According to r2SCAN+rVV10//rev-vdW-DF2, AlF₂(ads) → AlF(ads) + F(ads) on the Rh(211) surface (remark: the same calculation in rev-vdW-DF2 missed its lab check; the slab's lower magnetic state isn't used) has an activation energy from the adsorbed reactant of 0.77 eV.
According to collision theory for hard spheres 5 Å across, the insertion ZnCl₂(g) + SiCl₂(g) → Zn(SiCl₃)Cl(g) (remark: not checked against measurements; no saddle was found, and the real rate may be far lower; may be far slower at low pressure) has a log10 rate constant (upper bound, cm3 molecule-1 s-1, 100 °C, high-P limit) of -9.5, a log10 rate constant (upper bound, cm3 molecule-1 s-1, 200 °C, high-P limit) of -9.5, a log10 rate constant (upper bound, cm3 molecule-1 s-1, 300 °C, high-P limit) of -9.4 and a log10 rate constant (upper bound, cm3 molecule-1 s-1, 400 °C, high-P limit) of -9.4.